DFT results

* orthorhombic SrAgNbO4 (space group Imma, no. 74): r2SCAN average volume per atom 15.2 Å³/atom
* tetragonal Ni2MoO5 (space group I4_1/amd, no. 141): r2SCAN+U magnetization M 0.00 μB per atom
* Ni2CuSi2 (space group Pmc21): r2SCAN crystallographic density D_x 6.71 g/cm³, formation energy ΔE_cp relative to the most competing phases 27 meV per atom, atomisation energy per atom 4.86 eV atom⁻¹, N(E_F) 0.30 per eV per atom
* tetragonal U4Co4ZnAl (space group P4/m, no. 83): r2SCAN calculated bandgap energy 0.00 eV
* tetragonal CuO (space group P4_2/mmc, no. 131): r2SCAN calculated bandgap energy 0.40 eV
* monoclinic Ga8Si (space group P2/c, no. 13): r2SCAN formation enthalpy 0.03 eV atom⁻¹
* monoclinic ZnScNb2N5 (space group P2/m, no. 10): r2SCAN magnetization M 0.00 μB per atom
* Ni3SnTe4 (space group P-3m1): r2SCAN+rVV10 crystallographic density D_x 7.82 g/cm³, formation energy ΔE_cp relative to the most competing phases -1 meV per atom, atomisation energy per atom 3.80 eV atom⁻¹, N(E_F) 0.58 per eV per atom
* orthorhombic Bi2MgHfO8 (space group Imm2, no. 44): r2SCAN+rVV10 average volume per atom 12.7 Å³/atom
* orthorhombic CoMn2S3 (space group Pmmn, no. 59): r2SCAN+rVV10 crystallographic density D_x 4.14 g/cm³, formation energy ΔE_cp relative to the most competing phases 158 meV per atom, atomisation energy per atom 4.27 eV atom⁻¹, N(E_F) 0.33 per eV per atom
* orthorhombic K3SrNb2Mo2O12 (space group Fdd2, no. 43): r2SCAN average volume per atom 12.5 Å³/atom
* orthorhombic CaIrO3(010) (space group Pnma, no. 62): r2SCAN surface formation energy 1.42 J/m²
* rhombohedral Zr8CoNi5Pd3Pb8(01-12) (space group R3m, no. 160): PBEsol surface formation energy 1.68 J/m²
* orthorhombic Pt2In3Al2 (space group Immm, no. 71): r2SCAN crystallographic density D_x 9.04 g/cm³, formation energy ΔE_cp relative to the most competing phases 70 meV per atom, atomisation energy per atom 4.30 eV atom⁻¹, N(E_F) 0.39 per eV per atom
* orthorhombic WNiCu2 (space group Pmmn, no. 59): r2SCAN average volume per atom 12.2 Å³/atom
* CrSb2O7 (space group C2/c): r2SCAN+U+rVV10 (remark: the magnetic order is undecided) maximum local magnetic moment 2.01 μ_B, spontaneous magnetization 0.22 T, absolute spin polarisation at the Fermi level 100 %, energetic preference for ferromagnetism over the lowest-lying alternative ordering 2.3 meV per magnetic atom
* triclinic Sn3Si (space group P-1, no. 2): r2SCAN magnetization M 0.00 μB per atom
* tetragonal Co12Pt4N3 (space group I4/mmm, no. 139): r2SCAN magnetization M 1.20 μB per atom
* monoclinic LiVTe2(001) (space group C2/m, no. 12): r2SCAN workfunction 3.27 eV
* tetragonal Heusler Rh2FeSb: r2SCAN maximum local magnetic moment 3.21 μ_B, spontaneous magnetization 0.70 T, absolute spin polarisation at the Fermi level 36 %, energetic preference for ferromagnetism over the lowest-lying alternative ordering 41 meV per magnetic atom [measured: Rh2FeSb (phase not stated): saturation moment per atom 0.7 μB (77 K, in 7 kOe)]
* orthorhombic Y9C (space group Cmcm, no. 63): r2SCAN calculated bandgap energy 0.00 eV
* triclinic NiTeSe5 (space group P-1, no. 2): r2SCAN+rVV10 crystallographic density D_x 5.73 g/cm³, formation energy ΔE_cp relative to the most competing phases 115 meV per atom, atomisation energy per atom 3.03 eV atom⁻¹, N(E_F) 0.13 per eV per atom
* monoclinic Cu2Au4O3 (space group C2, no. 5): r2SCAN crystallographic density D_x 13.42 g/cm³, formation energy ΔE_cp relative to the most competing phases 30 meV per atom, atomisation energy per atom 3.69 eV atom⁻¹, N(E_F) 0.26 per eV per atom
* monoclinic Cu2HfO5 (space group C2/m, no. 12): r2SCAN crystallographic density D_x 5.54 g/cm³, formation energy ΔE_cp relative to the most competing phases 224 meV per atom, atomisation energy per atom 5.14 eV atom⁻¹